First-principles data

As$_{2}$CaIn$_{2}$O$_{7}$ (space group R32, rhombohedral); DFT (r2SCAN); mean clamped-ion dielectric constant 3.260; static refractive index n(0) averaged over directions 1.806
Zn3Al3AsP2S3 (space group Cm); DFT (PBEsol); mean clamped-ion dielectric constant 7.338; static refractive index n(0) averaged over directions 2.709
Cl$_{6}$HgInTl (space group P312, trigonal); DFT (PBEsol); mean clamped-ion dielectric constant 3.700; static refractive index n(0) averaged over directions 1.924
Zn2PAt (space group I-42d); DFT (PBEsol) (remark: doubtful); mean clamped-ion dielectric constant 8.666; static refractive index n(0) averaged over directions 2.944
Br$_{2}$InRb (space group C2/c, monoclinic); DFT (PBEsol); mean clamped-ion dielectric constant 4.070; static refractive index n(0) averaged over directions 2.018
LiYF4 (space group I41/a); DFT (PBEsol); mean clamped-ion dielectric constant 2.366; static refractive index n(0) averaged over directions 1.538; birefringence Δn (n$_{e}$ − n$_{o}$) 0.034; vs experiment: refractive index = 1.46 (tetragonal, single crystal, average index)
BiCs$_{3}$CuRb$_{2}$Sb (space group R3m, rhombohedral); DFT (PBEsol) (remark: doubtful); mean clamped-ion dielectric constant 7.641; static refractive index n(0) averaged over directions 2.764
ordered Ge$_{1.5}$Si$_{1.5}$N$_{4}$ (space group Cc, monoclinic); DFT (PBEsol); mean clamped-ion dielectric constant 4.723; static refractive index n(0) averaged over directions 2.173
rock-salt SrS (space group Fm-3m); DFT (r2SCAN); mean clamped-ion dielectric constant 4.270; static refractive index n(0) averaged over directions 2.067; birefringence Δn (n$_{e}$ − n$_{o}$) 0.000; vs experiment: electronic permittivity = 4.4 (rock-salt), refractive index = 2.107 (B1, at 589 nm)
Al$_{5}$As$_{2}$P$_{2}$Sb (space group Imm2, orthorhombic); DFT (PBEsol) (remark: doubtful); mean clamped-ion dielectric constant 9.715; static refractive index n(0) averaged over directions 3.117
C$_{7}$Si$_{4}$Ti$_{3}$ (space group R3m, rhombohedral); DFT (PBEsol) (remark: doubtful); mean clamped-ion dielectric constant 12.82; static refractive index n(0) averaged over directions 3.581
CsIO$_{6}$Sr$_{2}$ (space group R3, rhombohedral); DFT (PBEsol); mean clamped-ion dielectric constant 3.320; static refractive index n(0) averaged over directions 1.822; birefringence Δn (n$_{e}$ − n$_{o}$) -0.047